Calculated properties

At the HSE06 level, TeZn shows a net spin moment of 0.00 Bohr magnetons per atom.